- KAgN2S6 in R3m: HSE06 (remark: doubtful: it includes the strain energy of another functional's geometry) formation energy from the elements 0.37 eV/atom
- BAl4N2As3 in I-4m2: WC (remark: doubtful: it includes the strain energy of another functional's geometry) formation energy from the elements -0.54 eV/atom
- ScFeGa5 in P4/mmm: TM formation energy from the elements -0.44 eV/atom
- TiNbWAg in Pmmm: MACE-MPA-0 (machine-learned potential) formation energy from the elements 0.17 eV/atom
- La3NAs2 in Immm, orthorhombic: PET-OMAD-S (machine-learned potential) formation energy from the elements -1.26 eV/atom
- InGa2PAs2 in I-4m2, tetragonal: r2SCAN+D3(BJ) (remark: doubtful: it includes the strain energy of another functional's geometry) formation energy from the elements -0.41 eV/atom
- wurtzite aluminum nitride in P6_3mc, hexagonal: LDA formation energy from the elements -1.92 eV/atom [experiment: formation enthalpy = -76.5 kcal/mol (298 K)]
- LuAuOSe in Cmme, orthorhombic: r2SCAN formation energy from the elements -2.04 eV/atom